HSE06 predicts that ScZrRu2 (Fm-3m, no. 225) (remark: doubtful: it includes the strain energy of another functional's geometry) has a formation energy of -0.9 eV per atom.